First-principles data

DFT-LDA predicts that tetragonal Hf$_{0.5}$Zr$_{0.5}$O$_2$ (P42/nmc) whose O sites are 3.12% vacant, uncompensated (stress-free, one quasi-random Hf16Zr16O62 cell) (remark: not checked against measurements) has a tr(ε$_∞$)/3 of 5.99.
r2SCAN with semicore states gives a Zn atom (bonded to 4 O at 1.88 to 2.01 Å) in amorphous InGaZnO_x (In/Ga/Zn molar ratio 2/2/1) (defect-free, quenched sample 6) (remark: such values missed their lab check; a learned potential made the glass) a ⁶⁷Zn C_Q of 14.2 MHz.
PBE0-D3(BJ) gives the gas-phase reaction Sr(dmp)2 → Sr(dmp) + dmp (dmp: 3-dimethylaminopropyl) an interatomic distance from strontium to the carbon atom of the leaving ligand in the reactant of 2.581 Å, an interatomic distance from strontium to the nitrogen atom of the leaving ligand in the reactant of 2.701 Å, a total Wiberg-Mayer bond order to the leaving ligand of 0.45, a q$_{Bader}$(leaving ligand) in the reactant of -0.74 e and an electronic dissociation energy to frozen fragments of 291 kJ/mol.
PBE0-D3(BJ)//ωB97X-D3(BJ) predicts that the electron-attachment-induced fragmentation of vapor-phase AlF$_2$Br into AlFBr⁻ and neutral F (remark: not checked against measurements) has a thermodynamic threshold energy at 0 K of 4.12 eV.
HSE predicts that CrB-type CaSi (r2SCAN structure, axes c < a < b) has a mean Fermi velocity v$_F$ of 5.34 ×10⁵ m/s.
r²SCAN predicts that an O atom (bonded to 3 Ga; to 3 Ga and 1 Zn without the defect; 3.17 Å from the defect) at interstitial H (charge -1; as H on metal; nearest metals Zn at 1.7 Å, Zn at 1.8 Å, Zn at 1.9 Å, Ga at 3.1 Å and Ga at 3.5 Å) in amorphous ternary oxide containing gallium and zinc in a mole ratio of 2 to 1 (remark: such values missed their lab check; a learned potential made the glass; usually not the lowest form at this charge; includes a lasting rearrangement of the glass; the sign means little, as η is near 1) has a C_Q(¹⁷O) of -4.26 MHz and an EFG asymmetry parameter η of 0.95.
ωB97M-V//PBE0-D3(BJ) gives the gas-phase reaction Pb(OEt)2 → PbH(OEt) + MeCHO (remark: not checked against measurements; the saddle lies below the separated products) a one-step enthalpic barrier at 298 K of 103.6 kJ/mol, a ΔG‡ (298 K, 1 bar), one step of 106 kJ/mol, a ΔG‡ (500 K, 1 bar), one step of 106 kJ/mol and a ΔG‡ (700 K, 1 bar), one step of 106 kJ/mol.
scalar-relativistic r2SCAN gives an isolated neutral O–Nb atom pair (lowest electronic state found, positive if the Nb end is positive) a dipole at 1 Å internuclear separation of -2.90 D, a dipole at 1.1 Å internuclear separation of -1.97 D, a dipole at 1.2 Å internuclear separation of -0.92 D, a dipole at 1.3 Å internuclear separation of 0.14 D and a dipole at 1.4 Å internuclear separation of 1.15 D.
GGA-PBEsol predicts that β-WB (Cmcm, No. 63) (remark: not checked against measurements) has an a-axis Drude plasma energy squared of 44.7 eV², a (ħω_p,b)² of 54.2 eV² and a squared Drude plasma frequency (ħω_p)² along c of 65.2 eV².
transition-state theory on HSE06-D3(BJ)//r2SCAN+rVV10 predicts that the reaction Ru(tmm)(CO)3 → Ru(tmm)(CO)2* + CO (Ru(tmm)(CO)3 = tricarbonyl(trimethylenemethane)ruthenium) at a full inhibitor layer of HCOOH (bound by HCOOH + NH2* → CHO2* + NH3; 4.3 per nm²), less one molecule per cell, on non-crystalline Si$_3$N$_4$ with 4.3 surface NH$_2$ and 4.3 surface NH per square nanometer (1.16 nm² cell, gas at 10 Pa) (remark: not checked against measurements; an unconfirmed saddle; its edge-sharing tetrahedra may be unusually reactive; one patch of a glass that a learned potential made; the slab has a lower form; with estimated vibrations) has a log10 of the first-order rate constant for reaction of the adsorbed species, in s⁻¹, at 250 °C of -2.2.
RPBE//rev-vdW-DF2 gives the surface reaction CH$_3$Cl* → CH$_3$* + Cl* on the Si-terminated PtSi(011) surface (axes b < a < c) (remark: the reactant is unbound in this method, so this means little) an E$_{TS}$ − E$_{IS}$, with the adsorbed reactant as initial state of 0.63 eV.
rev-vdW-DF2//r2SCAN+rVV10 gives ReO3Me adsorbed on α-cristobalite SiO2(101) with 4.9 single silanols per nm² (coverage 0.61 per nm², intact) (remark: the same calculation in r2SCAN+rVV10 missed its lab check) a ΔE$_{ads}$ (negative means binding) of -0.56 eV.
RPBE gives Si substituting for Al at the coincidence interface of NiAl(110) with bcc Ta(110) (one solute atom per 0.70 nm², matched at 2:3 surface cells, rotated by 0°, Ta strained by 0.1% and 0.1%) (remark: not checked against measurements; an idealized interface, with no sites tried inside the Ta) a minimum segregation energy over all sites, relative to a substitutional site in bulk NiAl (negative if bound) of -0.30 eV.
HSE06 on r2SCAN geometries predicts that an O atom (bonded to 2 In and 2 Zn; 3.27 Å from the defect) at interstitial H (charge -1; as H on metal; nearest metals In at 1.9 Å, Zn at 1.9 Å, Zn at 3.0 Å, In at 3.1 Å and In at 3.3 Å) in amorphous In-Ga-Zn oxide (In:Ga:Zn = 5:1:6) (remark: such values missed their lab check; a learned potential made the glass; usually not the lowest form at this charge) has a C_Q(¹⁷O) of 2.66 MHz.
r2SCAN+rVV10 predicts that one H2O molecule in amorphous HfSiO4 (at one cell's bottleneck, centred 1.37 Å from the nearest atom of the undisturbed glass, closest contact H to O 1.70 Å, at the transition state) (remark: a learned potential made the glass; bonds of the glass change; for the intact gas, which may also react with the glass; the barrier is only a lower bound for its path) has a net charge of the molecule from Bader analysis of 0.01 e, an internuclear distance of the longest bond in the molecule of 0.990 Å, a maximum host-atom displacement of 1.29 Å and a glass deformation energy E$_{def}$ of 1.80 eV.
r2SCAN+rVV10//rev-vdW-DF2 predicts that AlH$_3$F on W(110) (remark: the same calculation in rev-vdW-DF2 missed its lab check) has an E$_f$ [reference phases: Al(s), HF(g), H$_2$(g)] of -4.74 eV.